Calculated properties

r2SCAN on r2SCAN+rVV10 geometries gives the adsorbed product of the step O-H* + O-Si(SiCl3)Cl2* → (O)2Si(SiCl3)Cl* + HCl (earlier: Si2Cl6 binds at O-H and loses Cl as HCl; SiCl3 = trichlorosilyl) on amorphous SiO2 with 4.1 OH per nm² (coverage 0.69 per nm²) (remark: one small patch, and a learned potential made the glass; the surface is metastable, as it has a lower form; the product may have lower forms) a change in the vacuum energy level from the adsorbate-free to the adsorbate-covered surface of 0.02 eV.
r2SCAN on r2SCAN+rVV10 geometries gives the adsorbed product of the step O-H* + Ru(EtCp)2 → O-Ru(EtCp)* + EtCpH on hydroxylated α-Al2O3(0001), with 15.3 bridging OH per nm² (coverage 0.73 per nm²) (remark: the product may have lower forms) a change in the vacuum energy level from the adsorbate-free to the adsorbate-covered surface of 0.48 eV.
r2SCAN on r2SCAN+rVV10 geometries gives adsorbed atomic O on H:Si₀.₅Ge₀.₅(100)-(2×1) with both atoms of every dimer singly H-terminated (coverage = 0.82/nm2) (remark: one random arrangement of the alloy; a bond of the surface opens) a change in the vacuum energy level from the adsorbate-free to the adsorbate-covered surface of 0.03 eV.
r2SCAN on r2SCAN+rVV10 geometries predicts that reacted C2H4 (inserted into a surface Si-Si bond) on Si(100)-(2×1), with one Cl on each dimer atom (coverage 0.85 per nm²) (remark: other products may be lower) has a change in the vacuum energy level from the adsorbate-free to the adsorbate-covered surface of -0.33 eV.
r2SCAN on r2SCAN+rVV10 geometries gives reacted F2 (split into FH2N (with NH2 from the slab, with no bond to the surface) and F (on Si)) on β-Si₃N₄(0001) (6.0 NH₂/nm², 6.0 NH/nm²) (coverage = 0.67/nm2) (remark: other products may be lower) a change in the vacuum energy level from the adsorbate-free to the adsorbate-covered surface of 0.63 eV.
r2SCAN on r2SCAN+rVV10 geometries gives the adsorbed product of the step SiMe3(NMe2) → SiMe3* + NMe2* on pristine MgO(100) (coverage = 0.71/nm2) (remark: the product may have lower forms) a change in the vacuum energy level from the adsorbate-free to the adsorbate-covered surface of 0.41 eV.
r2SCAN on r2SCAN+rVV10 geometries gives reacted HCl (split into Cl (on Zn) and H (on O)) on InGaZnO₄ (amorphous, bare surface) (coverage = 0.86/nm2) (remark: one small patch, and a learned potential made the glass; other products may be lower) a change in the vacuum energy level from the adsorbate-free to the adsorbate-covered surface of -0.09 eV.
r2SCAN on r2SCAN+rVV10 geometries gives the adsorbed product of the step O-SiMe2(NMe2)* + H2O → O-SiMe2(OH)* + HNMe2 (earlier: SiMe2(NMe2)2 binds at O-H and loses NMe2 as HNMe2) on hydroxylated monoclinic HfO2(-111), with 2.3 terminal OH and 2.3 bridging OH per nm² (coverage 0.76 per nm²) (remark: the product may have lower forms) a change in the vacuum energy level from the adsorbate-free to the adsorbate-covered surface of -0.43 eV.